Calculated properties

| formula | space group | theory | remark | energy of mixing from CaWO4 and ZnWO4 in the I41/a structure [meV/atom] |
|---|---|---|---|---|
| tetragonal CaZnW2O8 | I-4 | hybrid DFT (HSE06) | doubtful: the cell and its end members may not have kept one structure | 32.19 |